Formula	Symmetry	Method	Remark	Highest zone-center phonon frequency [cm⁻¹]
Nb3Pt2Al7	Fmmm	PET-OMat-S (machine-learned potential)	without LO-TO splitting	360